Within PET-OMat-S+D3(BJ) (machine-learned potential), ordered AlAs0.5Sb0.5 (R3m) (ε_biax = -0.8% in the (0001) plane) is found to have an E_strain of 1.364 meV atom⁻¹ and an average in-plane stress (tensile positive) of -1.046 GPa.
ordered CuGa0.5Al0.5O2 (P-3m1) (ε_biax = +1% in the (0001) plane) was studied in DFT (PBEsol), where its E_strain equals 1.588 meV atom⁻¹ and its average in-plane stress (tensile positive) equals 3.008 GPa.
rocksalt magnesium sulphide (Fm-3m) (ε_biax = +3% in the (001) plane) was studied in PBE+D3, where its E_strain equals 14.79 meV atom⁻¹ and its average in-plane stress (tensile positive) equals 4.240 GPa.
Pt3NiSi4 (Pm) (ε_biax = -1.5% in the (001) plane) was studied in MACE-MPA-0 (machine-learned potential), where its E_strain equals 5.156 meV atom⁻¹ and its average in-plane stress (tensile positive) equals -3.880 GPa.